We ran LC-ωPBE-D3(BJ)/SMD//B3LYP-D4 on the reaction HF + SiCl(OH)3 → HCl + SiF(OH)3 in aqueous solution (in pure water, 1 M undissociated molecules, continuum solvation only) (remark: checked against only a few measurements; the continuum hydrates HF too weakly) and found that its Gibbs free energy of reaction at 25 °C is -41.1 kJ/mol. We ran r²SCAN on an O atom (bonded to 3 Ga; 2.74 Å from the defect) at an O vacancy (charge 0; the missing O was bonded to 1 In and 2 Ga; nearest metals Ga at 1.6 Å, In at 1.6 Å, Ga at 2.7 Å, Ga at 3.0 Å and In at 3.2 Å) in amorphous In-Ga oxide (In:Ga = 1:1) (remark: such values missed their lab check; a learned potential made the glass) and found that its nuclear quadrupole coupling constant C_Q of ¹⁷O is 6.10 MHz and its quadrupole asymmetry parameter η is 0.63. We ran LAK on mitrofanovite Pt3Te4 (DFT-r2SCAN optimised crystal structure) (remark: without dispersion, so weakly bound layers or chains may lie too far apart) and found that its ballistic-limit conductance per cross-sectional area, current crossing the (0001) plane is 0.219 ×10¹⁵ S/m², its ballistic-limit conductance per cross-sectional area, current crossing the (10-10) plane is 0.395 ×10¹⁵ S/m², its ballistic-limit conductance per cross-sectional area, current crossing the (11-20) plane is 0.388 ×10¹⁵ S/m² and its ballistic-limit conductance per cross-sectional area, current crossing the (10-11) plane is 0.396 ×10¹⁵ S/m². We ran HSE06 on r²SCAN geometries on an O atom (bonded to 2 Ga and 1 Zn; 3.49 Å from the defect) at an O vacancy (charge +2; the missing O was bonded to 1 In and 2 Zn; nearest metals In at 2.2 Å, Zn at 2.4 Å, Zn at 2.5 Å, Ga at 2.7 Å and Ga at 2.8 Å) in InGaZnO4 (amorphous) (remark: such values missed their lab check; a learned potential made the glass) and found that its nuclear quadrupole coupling constant C_Q of ¹⁷O is 6.51 MHz. When a suspended 0.44 nm diameter [010]-oriented nanowire of TiSi2 in Fddd (axes chosen so that a < b < c, 9-atom Ti3Si6 repeat unit, axial transport at 300 K) is calculated with PBEsol on rescaled r²SCAN geometries (remark: not checked against measurements; partly reconstructed from the ideal cut; gapped, so only thermal carriers conduct and the value is very unsure), the Sharvin conductance is 0.0062 G₀, the specific ballistic conductance G_b/A is 0.0032 ×10¹⁵ S/m², the Sharvin conductance per unit area relative to the bulk value is 0.0053 and the conductivity relative to bulk at the same constant relaxation time is 0.0009. We ran transition-state theory on rev-vdW-DF2 on r²SCAN+rVV10 geometries on one Kr atom in a-BN with sp² hybridization (remark: not checked against measurements; the glass is a bond-switching model; uncertain by an order of magnitude or more; a real film may be far more permeable) and found that its log10 of the permeability coefficient in mol/(m·s·Pa) at infinite dilution and 25 °C, median over 5 simulation cells is -88.3, its log10 of the permeability coefficient in mol/(m·s·Pa) at infinite dilution and 200 °C, median over 5 simulation cells is -61.1 and its log10 of the permeability coefficient in mol/(m·s·Pa) at infinite dilution and 400 °C, median over 5 simulation cells is -47.3. When [Ce(OH)4(H2O)2] in water (distorted octahedral structure, 2S + 1 = 1) is calculated with ωB97M-V/SMD//B3LYP-D4 with no outer waters, the IAO partial charge of Ce is 1.32 e, the mean q_IAO per OH ligand is -0.41 e, the mean IAO partial charge on the H₂O ligands is 0.16 e and the IAO charge on the most positive H is 0.428 e. We ran r²SCAN+rVV10//rev-vdW-DF2 on SiH3SiH2 adsorbed on Mo(110) with an Si precoverage of 10.7 nm⁻² (slab area 1.12 × 10⁻¹⁴ cm² per cell) (remark: the same calculation in rev-vdW-DF2 missed its lab check on clean surfaces) and found that its formation energy (reference species: SiH4(g), H2(g)) is -1.03 eV and its change in adsorbate binding energy from the clean surface (positive = weakened, negative = strengthened) is 1.45 eV. We ran RPBE + transition-state theory with a kT/h prefactor on a Si dangling bond (backed by two Si and one O) near the interface of HfO2/SiO2 on Si(001) (0.5 Å into the Si from interface 4, the lower (001) face of Si against SiO2, total charge 0, reaction: Si-H + H2S → Si-SH + H2) (remark: one path at one site in one model; the products have a lower arrangement; not checked against measurements) and found that its zero-point-corrected log10 of the reverse reaction rate in s⁻¹ at 125 °C is -0.1 and its zero-point-corrected log10 of the reverse reaction rate in s⁻¹ at 400 °C is 5.4. We ran r²SCAN + dilute-defect thermodynamics on HfSi in Pnma (Si-rich by 0.2 at.%) (remark: this method missed its lab check on diffusion in compounds) and found that its Q_eff for Hf vacancy-mediated diffusion, ∥ b, 300 °C (E_f + E_m) is 3.95 eV, its Q_eff for Si vacancy-mediated diffusion, ∥ b, 300 °C (E_f + E_m) is 4.95 eV, its Q_eff ∥ b (300 °C, Hf antisite-vacancy pair, formation + migration) is 13.26 eV, its total effective activation energy along b for diffusion by vacancy pairs (divacancies) at 300 °C, formation plus migration is 5.68 eV and its sum of effective formation and migration energies for Si interstitial diffusion along b at 300 °C is 4.79 eV. When the point defect B(Ga) in GaAs (charge q = 0, n_def = 1×10²⁰ cm⁻³) is calculated with r²SCAN + T-matrix and Boltzmann transport (remark: this method missed its lab check), the mode-averaged phonon scattering rate at 0.5 THz due solely to defect-induced mass disorder is 0.0076 ns⁻¹, the mode-averaged phonon scattering rate at 1 THz due solely to defect-induced mass disorder is 0.13 ns⁻¹, the mode-averaged phonon scattering rate at 1.5 THz due solely to defect-induced mass disorder is 0.82 ns⁻¹, the mode-averaged phonon scattering rate at 2 THz due solely to defect-induced mass disorder is 4.5 ns⁻¹, the mode-averaged phonon scattering rate at 3 THz due solely to defect-induced mass disorder is 36 ns⁻¹ and the mode-averaged phonon scattering rate at 4 THz due solely to defect-induced mass disorder is 11 ns⁻¹. We ran r²SCAN ΔSCF on the point defect V(As) in AlAs (charge +1, atom: As with 4 Al at 2.45 to 2.49 Å, 4.0 Å from the defect) (remark: such values missed their lab check) and found that its As 3d core-level binding energy shift from the defect-free crystal is 0.32 eV, its initial-state contribution to the As 3d core-level shift relative to the perfect crystal is 0.39 eV and its final-state contribution to the As 3d core-level shift relative to the perfect crystal is -0.07 eV. We ran harmonic transition-state theory on rev-vdW-DF2 on TaI4_ads → TaI3_ads + I_ads on silicon-terminated TaSi2(10-12) (remark: this method missed its lab check on barriers) and found that its decadic logarithm of the forward rate coefficient in s⁻¹ at 200 °C is 12.1, its decadic logarithm of the forward rate coefficient in s⁻¹ at 300 °C is 12.1 and its decadic logarithm of the forward rate coefficient in s⁻¹ at 400 °C is 12.1. We ran r²SCAN+rVV10 on a freestanding Hf0.5Zr0.5O2 membrane with (010) faces and 5 cation layers, derived from the polar oIII polymorph (Pca2_1) ([001] polar axis, Hf and Zr on alternating atomic planes, pristine surfaces) (remark: not checked against measurements) and found that its layer-resolved ECoN, cation layer 1 from the higher-E_vac surface is 4.7, its layer-resolved ECoN, cation layer 2 from the higher-E_vac surface is 6.9, its layer-resolved ECoN, cation layer 3 from the higher-E_vac surface is 6.9, its layer-resolved ECoN, cation layer 4 from the higher-E_vac surface is 6.8 and its layer-resolved ECoN, cation layer 5 from the higher-E_vac surface is 5.4. When Te-doped Si (Fd-3m, 7.7×10²⁰ cm⁻³, 1.56 at.% substitutional Te) (neutral dopants arranged periodically, fixed undoped r2SCAN cell, without spin-orbit interaction) is calculated with HSE06 on r²SCAN geometries (remark: not checked against measurements), the Fermi level position above the CBM (pristine host, same electron density, compensating jellium) is 0.363 eV. When the reaction Si-N + H2 → Si-H + H-N of one molecule with one Si-N bond in a-SiCN:H with 39 at.% H (modeled as Si36N22C28H54) (one representative reaction site, r(Si–N) = 1.73 Å, first shell of attacked Si: 2 N + 2 C, of leaving N: 1 H + 2 Si, at 121° and 123° from the N–Si bond) is calculated with PBE0-D3(BJ) on r²SCAN+rVV10 geometries (remark: the same calculation in r2SCAN+rVV10 missed its lab check on reaction energies; the glass is a bond-switching model), the Δ_rE relative to the infinitely separated molecule and glass, negative if exoergic is 1.05 eV. When the protolytic ligand substitution of WCl6(g) with HN(CH3)2(g) that produces W(N(CH3)2)Cl5(g) and releases HCl(g) is calculated with transition-state theory with Eckart tunneling on r²SCAN-D4//ωB97X-D3(BJ) (remark: the same calculation in ωB97M-V missed its lab check on rates), the log₁₀ of the rate coefficient in cm³ molecule⁻¹ s⁻¹ at 100 °C in the high-pressure limit is -24.6, the log₁₀ of the rate coefficient in cm³ molecule⁻¹ s⁻¹ at 200 °C in the high-pressure limit is -22.5, the log₁₀ of the rate coefficient in cm³ molecule⁻¹ s⁻¹ at 300 °C in the high-pressure limit is -21.1 and the log₁₀ of the rate coefficient in cm³ molecule⁻¹ s⁻¹ at 400 °C in the high-pressure limit is -20.1. We ran r²SCAN+rVV10//rev-vdW-DF2 on TaI3* on the N-terminated ε-TaN(10-11) surface (remark: the same calculation in rev-vdW-DF2 missed its lab check; some starts fell apart, so it may be short-lived) and found that its E_ads (negative if bound) is -6.89 eV and its energy of formation from Ta(s), HI(g) and H2(g) is -6.82 eV. When gaseous SnBrI3 (name: bromotriiodotin) is calculated with ωB97M-V//ωB97X-D3(BJ) (remark: not checked against measurements; probably a little low, as the bonds to iodine come out too short), the EA_v is 1.72 eV and the first VDE of the corresponding monoanion is 3.14 eV. We ran rev-vdW-DF2 on the surface reaction BH2_ads → BH_ads + H_ads on single-crystal Ni(111) (remark: not checked against measurements) and found that its reaction energy with each species adsorbed separately is -0.22 eV. We ran HSE06 on r²SCAN geometries on an In atom (bonded to 5 O; 3.40 Å from the defect) at an O vacancy holding two H (charge 0; as two H on metals; the missing O was bonded to 1 Ga and 3 Zn; nearest metals Zn at 1.7 Å, Zn at 1.9 Å, Zn at 1.9 Å, Ga at 2.4 Å and In at 3.5 Å) in amorphous In-Ga-Zn oxide (In:Ga:Zn = 1:2:1) (remark: such values missed their lab check, which had only other elements; a learned potential made the glass; includes a lasting rearrangement of the glass) and found that its indium-115 quadrupolar coupling C_Q is 107 MHz. We ran harmonic transition-state theory on RPBE//rev-vdW-DF2 on CH3CHCH2* dissociation to CH2CHCH2* + H* on CO/Rh(111) with 9.9 CO species/nm² (slab area 1.01 × 10⁻¹⁴ cm² per cell) (remark: any barrier to entering the layer is left out) and found that its log10 of the reactive sticking coefficient at 300 °C, neglecting site blocking by the layer is -23.6. We ran ωB97M-V//ωB97X-D3(BJ) on dissociative attachment of a free electron to an isolated MoH molecule to form Mo⁻ and H (remark: not checked against measurements) and found that its thermodynamic threshold energy at 0 K is 1.75 eV. When Gd/Nb-codoped Hf0.5Zr0.5O2 in the antipolar Pbca phase, 12.5 cation% Gd and 12.5 cation% Nb (unstressed, disorder represented by a single Hf12Zr12Gd4Nb4O64 quasirandom cell) is calculated with PBEsol (remark: not checked against measurements), the energy relative to the polar orthorhombic Pca2_1 phase is -9.0 meV per formula unit. We ran r²SCAN+rVV10 on the reaction N-H* + Ru(tmm)(CO)3 → N-Ru(CO)3(tmm·H)* (Ru(tmm)(CO)3 = tricarbonyl(trimethylenemethane)ruthenium) at a full inhibitor layer of HCOOH (bound by HCOOH + NH2* → CHO2* + NH3; 4.3 per nm²), less one molecule per cell, on amorphous Si3N4 with 4.3 NH2 and 4.3 NH per nm² (1.16 nm² cell) (remark: not checked against measurements; from a constrained structure, not a true saddle; its edge-sharing tetrahedra may be unusually reactive; one patch of a glass that a learned potential made; the slab has a lower form; the true top may be higher) and found that its E_TS − E(separated reactants) is 0.76 eV, its transition-state energy relative to the adsorbed state is 1.42 eV and its E_TS(inhibited) − E_TS(uninhibited), each at its best site is 0.38 eV. We ran PBE0-D3(BJ)//ωB97X-D3(BJ) on neutral loss of PH3 on electron ionization of gaseous TaF5(PH3) (products: TaF5⁺ + PH3 + 2 e⁻) (remark: not checked against measurements) and found that its thermodynamic threshold energy at 0 K is 13.84 eV. We ran scalar-relativistic ωB97M-V on an isolated pair of neutral He and Tl atoms (lowest electronic state found, spin-unrestricted) (remark: unlike r2SCAN's) and found that its N_α − N_β at R = 0.4 Å is 1, its N_α − N_β at R = 0.45 Å is 1, its N_α − N_β at R = 0.5 Å is 1 and its N_α − N_β at R = 0.6 Å is 1. We ran r²SCAN+rVV10 on atomic N adsorbed on amorphous SiO2 with 4.1 F per nm² (coverage 0.69 per nm²) (remark: distant slab atoms move, so it may depend on the cell's size; one small patch, and a learned potential made the glass; the surface is metastable, as it has a lower form; a bond of the surface opens) and found that its Q_Bader(adsorbate), net is -0.64 e, its ΔE_vac on adsorption is 0.06 eV and its adsorbate magnetic moment, Hirshfeld spin analysis, magnitude is 0.69 Bohr magnetons. When rutile-type TiO2 with 1 Zr substituted for Ti per 8 formula units (fully strained epitaxial (110) film on SnO2, monoclinic Cm phase, ideal rutile axes, a ≤ b) is calculated with r²SCAN+rVV10 (remark: not checked against measurements; functionals give different space groups; for one orientation of the dopants), the lattice constant a is 4.616 Å, the b is 4.616 Å, the cell length c is 3.201 Å, the volume per formula unit is 34.02 Å³ and the maximum lattice angle deviation from 90° is 4.0 degrees. When the reaction O-H* + MoO2Cl2 → O-MoO2Cl* + HCl at a full inhibitor layer of acetylacetone (enol) (bound by Hacac + OH* → C5H7O2* + H2O; 2.0 per nm²), less one molecule per cell, on a-TiO2 slab with 4.1 surface OH per nm² (1.46 nm² supercell, gas pressure 10 Pa) is calculated with transition-state theory on rev-vdW-DF2//r²SCAN+rVV10 (remark: not checked against measurements; from a constrained structure, not a true saddle; one patch of a glass that a learned potential made; with estimated vibrations), the log₁₀ of the net reaction rate per surface site (s⁻¹) at 250 °C, side reactions ignored is 1.6, the log₁₀ of the net reaction rate per surface site (s⁻¹) at 400 °C, side reactions ignored is 1.1 and the log₁₀ of the net reaction rate per surface site (s⁻¹) at 550 °C, side reactions ignored is 0.8. When the P21/c monoclinic phase of HfO2 with Tm dopants at 12.5% of cation sites and charge-neutralizing O vacancies at 3.12% of sites (unstressed, disorder represented by a single Hf28Tm4O62 quasirandom cell) is calculated with PBEsol (remark: not checked against measurements), the orientationally averaged ε_∞ is 4.81. We ran r²SCAN on r²SCAN+rVV10 geometries on the reaction Si-O + HF → Si-F + H-O of one molecule with one Si-O bond in porous organosilicate glass (SiCOH) with two methyl groups to three Si (modelled as Si27C18O45H54) (at one 1.64 Å bond picked for a low transition state, with the attacked Si bonded to 3 O and 1 C, and the leaving O to 2 Si at an angle of 128° to the bond) (remark: not checked against measurements; the glass is a bond-switching model) and found that its ΔE(free molecule + empty glass → pre-reaction complex) is -0.27 eV.